Calculations on a Ga atom (bonded to 5 O; to 4 O without the defect; 2.77 Å from the defect) at interstitial H (charge -1; as a hydroxyl; nearest metals Ga at 2.2 Å, In at 2.5 Å, Zn at 2.6 Å, Ga at 2.7 Å and Ga at 2.8 Å) in a-InGaZnO$_{4}$ cooled at a rate of 3 × 10¹² K/s with LAK on r2SCAN geometries (remark: such values missed their lab check; a learned potential made the glass; it may ionize in a larger cell; metals trap two of the electrons, and in HSE06 such forms are almost never as stable as charge +1; includes a lasting rearrangement of the glass; the sign means little, as η is near 1) yield a ⁷¹Ga quadrupole coupling C_Q (eQV_zz/h) of 21.6 MHz.